First-principles data

Ce2Ir3PdSi4 in P-4m2 (at a pressure of 7.5 GPa) was studied in r²SCAN, where its total magnetic moment per atom equals 0.13 μ_B/atom.